Q: What does r2SCAN give for LaInAl in P31m?
A: The a is 7.732 Å and the c is 4.569 Å.

Q: What does r2SCAN give for the Te<sub>Se</sub> defect (site 2 of 3) in hexagonal La<sub>3</sub>MnGaSe<sub>7</sub> in P6<sub>3</sub> (sublattice concentration 1/28) (remark: not the ground state)?
A: The a is 10.60 Å, the c is 6.526 Å, the average nearest-neighbor distance at the doped site is 2.600 Å and the ΔV<sub>atom</sub>/V<sub>atom</sub> is 0.750 %.

Q: What does r2SCAN give for the Re<sub>Ge</sub> defect in cubic Fe<sub>3</sub>Ge in Pm-3m (sublattice concentration 1/8) (remark: doubtful)?
A: The a is 3.665 Å, the average distance from the dopant site to its 12 nearest neighbors is 2.618 Å and the ΔV<sub>atom</sub>/V<sub>atom</sub> is -0.083 %.

Q: What does r2SCAN give for the Ti<sub>Pb</sub> defect in tetragonal lead diselenide in I4/mcm (sublattice concentration 1/8)?
A: The a is 6.390 Å, the c is 7.678 Å, the average distance from the dopant site to its 8 nearest neighbors is 2.770 Å and the ΔV<sub>atom</sub>/V<sub>atom</sub> is -4.243 %.

Task: estimate the r2SCAN result for the Ni<sub>Pt</sub> defect (site 5 of 6) in monoclinic Pt<sub>6</sub>Pd<sub>4</sub>Si<sub>5</sub> in C2 (sublattice concentration 1/12).
Answer: a 5.582 Å, b-axis length 29.33 Å, c 3.946 Å, average distance from the dopant site to its 4 nearest neighbors 2.382 Å and ΔV<sub>atom</sub>/V<sub>atom</sub> -1.004 %

Task: estimate the r2SCAN result for the W<sub>Ga</sub> defect in full-Heusler FeCo<sub>2</sub>Ga (sublattice concentration 1/8).
Answer: a 5.702 Å, average distance from the dopant site to its 8 nearest neighbors 2.455 Å and ΔV<sub>atom</sub>/V<sub>atom</sub> 1.626 %

Q: What does r2SCAN give for Hg substituting for In in InGa2 in Fd-3m (1 in 8)?
A: The a is 7.966 Å, the average distance from the dopant site to its 16 nearest neighbors is 3.335 Å and the ΔV<sub>atom</sub>/V<sub>atom</sub> is -0.055 %.

Task: estimate the r2SCAN result for Ca2Rh3Pt in R-3m.
Answer: a 5.299 Å and c 13.18 Å

Task: estimate the r2SCAN+D3(BJ) result for monoclinic In<sub>3</sub>SbTe<sub>6</sub> in P2<sub>1</sub>/m.
Answer: a 12.43 Å, b-axis length 4.240 Å and c 13.82 Å

Task: estimate the HSE06 result for tetragonal calcium titanium oxide perovskite.
Answer: a 5.362 Å, c 7.754 Å, mass density 4.051 g/cm^3, average distance from each atom to its closest neighbor 2.039 Å and average distance from Ca to its 8 nearest neighbors 2.558 Å
Experiment gives CaTiO3 (I4/mcm) a = 5.498, c = 7.783 Å (tetragonal, high-temperature phase, between 1498 and 1634 K). Experiment gives CaTiO3 (Pnma) a density of 4.1 g/cm³ (293 K).

Q: What does r2SCAN give for the Se<sub>P</sub> defect (site 3 of 3) in orthorhombic Ga<sub>8</sub>P<sub>7</sub>As in Fmm2 (sublattice concentration 1/14)?
A: The a is 7.800 Å, the b-axis length is 15.59 Å, the c is 11.03 Å, the average distance from the dopant site to its 4 nearest neighbors is 2.541 Å and the ΔV<sub>atom</sub>/V<sub>atom</sub> is 2.005 %.

Q: What does r2SCAN give for MgAu4CuAl2 in R-3m?
A: The a is 4.474 Å and the c is 21.96 Å.